Calculations on an O atom (bonded to 2 Ga and 1 Zn; to 1 In, 2 Ga and 1 Zn without the defect; 2.97 Å from the defect) at interstitial H (charge +1; as a hydroxyl; nearest metals Zn at 2.3 Å, In at 2.6 Å, Ga at 2.6 Å, Zn at 2.7 Å and In at 3.0 Å) in a-InGaZnO4 (cooling rate 270 K/ps) with r2SCAN (remark: such values missed their lab check; a learned potential made the glass) yield a C_Q(¹⁷O) of 3.60 MHz and an EFG asymmetry parameter η of 0.28. With LAK on r²SCAN geometries, we obtain for an O atom (bonded to 1 Ga and 2 Zn; 3.05 Å from the defect) at an O vacancy (charge +2; the missing O was bonded to 1 Ga and 3 Zn; nearest metals Zn at 1.9 Å, Zn at 2.4 Å, Ga at 2.8 Å, Zn at 3.0 Å and Zn at 3.1 Å) in amorphous 1:3:6 indium-gallium-zinc oxide (remark: such values missed their lab check; a learned potential made the glass) a C_Q(¹⁷O) of 5.75 MHz.